crystal, system, theory, remark, "Fermi level, counted upwards from the conduction band minimum, at which the ion takes two electrons and parts into a neutral O vacancy and a distant ion (charge +1) [eV]"
F_O in low-density a-InGaZnO₄ (5.24 g/cm³), "O site originally coordinated by Ga (1.82 Å), Zn (1.90 Å) and In (2.11 Å)", HSE, a learned potential made the glass; not checked against measurements; one site in one model, 0.22
Cl occupying the oxygen site in amorphous 1:1:4 In-Ga-Zn oxide, "O site with Ga–O = 1.84 Å, Zn–O = 1.99, 2.25 Å and In–O = 2.18 Å before defect formation", HSE06 (relaxed in HSE06), a learned potential made the glass; not checked against measurements; one site in one model, 0.13
F on O's site in amorphous In-Ga oxide (In:Ga = 1:1), "at an O site originally bonded to Ga at 1.89 Å, Ga at 1.92 Å, In at 2.16 Å, Ga at 2.20 Å", DD-PBE0, a learned potential made the glass; not checked against measurements; one site in one model, 0.15
Cl on O's site in amorphous In-Ga-Zn oxide (In:Ga:Zn = 1:1:2), "at an O site originally bonded to Zn at 1.97 Å, In at 2.12 Å, In at 2.17 Å, In at 2.30 Å", r²SCAN, a learned potential made the glass; not checked against measurements; one site in one model; includes a lasting rearrangement of the glass, 0.39
Cl occupying the oxygen site in amorphous 2:1:2 In-Ga-Zn oxide, "oxygen site, original nearest neighbors: Zn 2.01 Å, In 2.08 Å, In 2.19 Å, In 2.24 Å", HISS, a learned potential made the glass; not checked against measurements; one site in one model, -0.12
F occupying the oxygen site in amorphous 1:3:2 In-Ga-Zn oxide, "at an O site with original Ga–O bond lengths of 1.87, 1.87 and 1.88 Å", HSE, a learned potential made the glass; not checked against measurements; one site in one model, 0.42
fluorine substituting for oxygen in amorphous indium zinc oxide with In:Zn = 2:1, mean across sites, DD-PBE0, "a learned potential made the glass; not checked against measurements; the sites that gave a value needn't be typical; some of the neutral vacancies are shallow in r2SCAN, and may ionise in a larger cell", 0.59
Cl occupying the oxygen site in amorphous 10:1:1 In-Ga-Zn oxide, mean across sites, r²SCAN, "a learned potential made the glass; not checked against measurements; the sites that gave a value needn't be typical; some of the neutral vacancies are shallow in r2SCAN, and may ionise in a larger cell", 0.69